First-principles data

Q: What does PBEsol give for VTi3C4 in I4/mmm (remark: without LO-TO splitting)?
A: The top optical phonon is 686 cm⁻¹.

Q: What does PET-OMAD-S (machine-learned potential) give for YCoC2 in Amm2?
A: The shear modulus (Hill average) is 93.38 GPa, the Young's modulus (Hill average) is 238.0 GPa, the Poisson's ratio (Hill average) is 0.274, the longitudinal speed of sound in a polycrystal is 6.998 km/s, the transverse speed of sound in a polycrystal is 3.904 km/s and the elastic Debye temperature is 570.9 K.

Task: estimate the HSE06 result for TaTiSi in Fmmm (same cell size and shape as HfTiSi).
Answer: density of states within about 0.2 eV of the Fermi level 0.547 states/eV per atom

Q: What does PBEsol+D3(BJ) give for N in C2/c (under 2 GPa)?
A: The volume is 15.5 Å³ per atom.

Q: What does TM give for Ti4CuGa in I422?
A: The density of states within about 0.2 eV of the Fermi level is 1.331 states/eV per atom.

Task: estimate the MS1 result for KMg2BO3Br2 in R32.
Answer: energy of formation -2.42 eV per atom

Task: estimate the HSE06 result for CdSn2I4Br2 in C2/m.
Answer: hole mass (harmonic mean over directions) 0.830 m_e

Task: estimate the HSE06 result for ordered In0.2Ga0.8Sb in R3m (under 4.5 GPa).
Answer: calculated band gap 0.85 eV

Q: What does PBEsol give for ordered Cs0.2K0.2Na0.6H in Cm?
A: The energy of formation is -0.16 eV per atom.

Task: estimate the PBEsol result for LiNbPtHg in F-43m.
Answer: energy of formation -0.31 eV per atom

Q: What does HSE06 give for Ga6AlAsSb6 in Imm2 (+1% [100] uniaxial strain, lateral dimensions fixed) (remark: without LO-TO splitting)?
A: The top optical phonon is 326 cm⁻¹.

Q: What does DD-PBE0+SOC give for TlVOBr3Cl in P1?
A: The calculated band gap is 1.07 eV.